DFT results

Pt2Te2ClF3 in P1, #1 was studied in rVV10, where its mass density equals 7.408 g/cm^3, its mean nearest-neighbor separation equals 2.186 Å, its a-axis length equals 3.929 Å, its b-axis length equals 6.565 Å, its c-axis length equals 6.738 Å and its ⟨d_NN⟩ for Cl equals 2.458 Å.
Within HSE, Rb4K4SeS3 in Pm, #6 is found to have a mass density of 2.758 g/cm^3, a mean nearest-neighbor separation of 3.243 Å, an a-axis length of 8.375 Å, a b-axis length of 5.044 Å, a c-axis length of 9.598 Å and an interaxial angle β in the conventional cell of 90.36 deg.
PrPdSn in P-62m, #189 was studied in GGA-PBEsol, where its mass density equals 9.143 g/cm^3, its mean nearest-neighbor separation equals 2.885 Å, its a-axis length equals 7.497 Å, its c-axis length equals 4.097 Å and its mean distance between the praseodymium site and the 11 closest atoms equals 3.218 Å.
Within r²SCAN, MoTi5C4Si2 in P3m1, #156 is found to have a mass density of 5.101 g/cm^3, a mean nearest-neighbor separation of 2.201 Å, an a-axis length of 3.070 Å, a c-axis length of 17.53 Å and a mean distance between the molybdenum site and the 3 closest atoms of 2.117 Å.
NiPtGe in F-43m, #216 was studied in r²SCAN, where its mass density equals 12.05 g/cm^3, its mean nearest-neighbor separation equals 2.444 Å, its a-axis length equals 5.645 Å and its mean distance between the nickel site and the 4 closest atoms equals 2.444 Å.
Within r²SCAN, NaBe4As3 in P4/mmm, #123 is found to have a mass density of 3.598 g/cm^3, a mean nearest-neighbor separation of 2.395 Å, an a-axis length of 3.726 Å, a c-axis length of 9.434 Å and a mean distance between the sodium site and the 20 closest atoms of 3.558 Å.
Within r²SCAN, KRbNa2Cd2Te4 in C222, #21 is found to have a mass density of 4.343 g/cm^3, a mean nearest-neighbor separation of 3.153 Å, an a-axis length of 6.692 Å, a b-axis length of 15.47 Å, a c-axis length of 6.692 Å and a mean interatomic distance between rubidium and its 8 nearest neighbouring atoms of 3.948 Å.
Within r²SCAN, V5Mo2 in I4/mmm, #139 is found to have a mass density of 7.643 g/cm^3, a mean nearest-neighbor separation of 2.614 Å, an a-axis length of 3.035 Å, a c-axis length of 21.07 Å and a V-site bond distance averaged over the first neighbor shell of 2.710 Å.
IF in P21/c was studied in rVV10, where its mass density equals 4.822 g/cm^3, its mean nearest-neighbor separation equals 2.196 Å, its a-axis length equals 9.244 Å, its b-axis length equals 4.654 Å, its c-axis length equals 10.44 Å and its interaxial angle β in the conventional cell equals 116.5 deg.
Within r²SCAN, BaReF6 in R-3, #148 is found to have a mass density of 3.934 g/cm^3, a mean nearest-neighbor separation of 2.038 Å, an a-axis length of 6.374 Å, a c-axis length of 15.75 Å and a mean distance between the barium site and the 6 closest atoms of 2.589 Å.
Within HSE, NaLa2AgTe4 in P2/m, #10 is found to have a mass density of 5.768 g/cm^3, a mean nearest-neighbor separation of 3.193 Å, an a-axis length of 7.679 Å, a b-axis length of 4.612 Å, a c-axis length of 7.990 Å and an interaxial angle β in the conventional cell of 110.8 deg.
Within r²SCAN, In2Al2NSb3 in P-4m2, #115 is found to have a mass density of 5.187 g/cm^3, a mean nearest-neighbor separation of 2.517 Å, an a-axis length of 4.237 Å, a c-axis length of 11.82 Å and a mean distance between the nitrogen site and the 4 closest atoms of 2.325 Å.